At the r2SCAN with spin-orbit coupling level, Cu$_2$MgSnTe$_4$ (I$\bar{4}$2m) shows a valley splitting energy at the top of the valence band with the r2SCAN meta-GGA of 0.000 meV. According to r2SCAN with spin-orbit coupling, chalcopyrite AgGaTe$_2$ has a valley splitting energy at the top of the valence band with the r2SCAN meta-GGA of 0.000 meV. At the r2SCAN with spin-orbit coupling level, BeGeAs2 (I-42d) shows a valley splitting energy at the top of the valence band with the r2SCAN meta-GGA of 0.000 meV. According to r2SCAN with spin-orbit coupling, ZnInGaTe$_4$ (I$\bar{4}$) has a valley splitting energy at the top of the valence band with the r2SCAN meta-GGA of 0.000 meV. According to r2SCAN with spin-orbit coupling, stannite Cu$_2$CdSiTe$_4$ has a valley splitting energy at the top of the valence band with the r2SCAN meta-GGA of 0.000 meV.